Simulation summary

We ran PBEsol on gallium nitride (GaN) (+0.5% biaxial strain in the (0001) plane) and found that its strain normal to the (0001) plane is -0.239 %. When NbTaN2 in #187 (+1.5% biaxial strain in the (0001) plane) is calculated with PBEsol, the strain normal to the (0001) plane is -0.810 %. When K2Cs in #194 (-1% biaxial strain in the (0001) plane) is calculated with LDA, the strain normal to the (0001) plane is 0.698 %. When NbMoN2 in P63/mmc (+1.5% biaxial strain in the (0001) plane) is calculated with PBE, the strain normal to the (0001) plane is -0.717 %. When AlScN2 in #164 (+1.5% biaxial strain in the (0001) plane) is calculated with PBEsol, the strain normal to the (0001) plane is -0.507 %. When cesium oxide (Cs2O) in #166 (-2% biaxial strain in the (0001) plane) is calculated with PBE, the strain normal to the (0001) plane is 1.399 %. When NiCdSe2 in #160 (+0.8% biaxial strain in the (0001) plane) is calculated with PBE, the strain normal to the (0001) plane is -0.670 %. When Au4Ru in #166 (-0.75% biaxial strain in the (0001) plane) is calculated with PBE, the strain normal to the (0001) plane is 0.908 %. When wurtzite zinc sulfide in #186 (+1% biaxial strain in the (0001) plane) is calculated with r2SCAN, the strain normal to the (0001) plane is -0.564 %. We ran PBEsol on VAlO3 in R32 (+0.5% biaxial strain in the (0001) plane) and found that its strain normal to the (0001) plane is -0.428 %. We ran PBE on AlGaO3 in #148 (-0.75% biaxial strain in the (0001) plane) and found that its strain normal to the (0001) plane is 0.443 %. We ran PBEsol on NbTa2TiC4 in #160 (+2% biaxial strain in the (0001) plane) and found that its strain normal to the (0001) plane is -1.319 %. We ran PBE on BST50 (BaSrTi2O6) in #160 (-3% biaxial strain in the (0001) plane) and found that its strain normal to the (0001) plane is 1.323 %. When Cd2HgS2Se in #156 (-1.6% biaxial strain in the (0001) plane) is calculated with PBEsol, the strain normal to the (0001) plane is 1.480 %. When nickel bromide (NiBr2) in #166 (+2.4% biaxial strain in the (0001) plane) is calculated with PBE+D3(BJ), the strain normal to the (0001) plane is -1.551 %. We ran PBE+D3(BJ) on W2Mo2SSe7 in P3m1 (-1.6% biaxial strain in the (0001) plane) and found that its strain normal to the (0001) plane is 0.631 %. When epsilon-ditungsten carbide (-1.5% biaxial strain in the (0001) plane) is calculated with r2SCAN, the strain normal to the (0001) plane is 1.578 %. When MoWS2Se2 in #187 (-1% biaxial strain in the (0001) plane) is calculated with PBE+D3(BJ), the strain normal to the (0001) plane is 0.367 %. When Co3Fe3Si2 in #160 (-0.5% biaxial strain in the (0001) plane) is calculated with LDA, the strain normal to the (0001) plane is 0.335 %. When InBNP in #156 (-0.8% biaxial strain in the (0001) plane) is calculated with PBEsol, the strain normal to the (0001) plane is 0.243 %. When wurtzite InSb in P63mc (-1% biaxial strain in the (0001) plane) is calculated with PBEsol, the strain normal to the (0001) plane is 0.542 %. When Si5Ge2Sn3 in #160 (-1.5% biaxial strain in the (0001) plane) is calculated with PBEsol, the strain normal to the (0001) plane is 0.889 %. We ran PBE on Al3SbAs2 in #156 (-3% biaxial strain in the (0001) plane) and found that its strain normal to the (0001) plane is 1.543 %. We ran PBE on Zn4MgO5 in #160 (+1.5% biaxial strain in the (0001) plane) and found that its strain normal to the (0001) plane is -1.113 %.